DFT results

1. Ni$_2$MnPtO$_8$ (No. 10), absolute temperature 600 K: r2SCAN+U 50% thermal conductivity accumulation frequency 94 1/cm, 90% thermal conductivity accumulation frequency 251 1/cm
2. Ti$_2$S (No. 58), absolute temperature 300 K: r2SCAN 50% thermal conductivity accumulation frequency 105 1/cm, 90% thermal conductivity accumulation frequency 195 1/cm